DFT results

With HSE06, we obtain for HfO2 doped with 12.5% Ta (cation-site basis) in the polar orthorhombic Pca2_1 phase, with 3.12% cation vacancies (cation-site basis) as charge compensation (fully relaxed (zero stress), one Hf27Ta4O64 SQS realization, single ferroelectric domain, Voigt axes 1 ∥ long lattice vector and 3 ∥ P counted from fluorite) (remark: not checked against measurements) a stiffness coefficient C11 of 336 GPa, a stiffness coefficient C22 of 388 GPa, a stiffness coefficient C33 of 386 GPa, a stiffness coefficient C23 of 120 GPa, a stiffness coefficient C13 of 91 GPa and a stiffness coefficient C12 of 121 GPa. With r2SCAN, we obtain for wurtzite-structure AlN with an overall cation-site Sc fraction of 41.7% and the dopants placed only in every other basal plane (σ = 0, Al28Sc20N48 supercell, monodomain) a stiffness coefficient C11 of 293 GPa, a stiffness coefficient C12 of 128 GPa, a stiffness coefficient C13 of 130 GPa, a stiffness coefficient C33 of 221 GPa and a stiffness coefficient C44 of 81 GPa.